Calculated properties

| Compound | Case | Functional | Remark | ¹⁷O quadrupolar coupling constant C_Q [MHz] |
|---|---|---|---|---|
| reduced-density amorphous InGaZnO₄ (ρ = 5.24 g cm⁻³) | O atom (bonded to 4 In; 2.92 Å from the defect) at an O vacancy holding two H (charge +2; as one H on metal and a hydroxyl; the missing O was bonded to 2 In and 1 Ga; nearest metals Ga at 1.8 Å, In at 2.3 Å, In at 2.4 Å, Ga at 3.2 Å and In at 3.4 Å) | HSE06 on r2SCAN geometries | such values missed their lab check; a learned potential made the glass | 3.62 |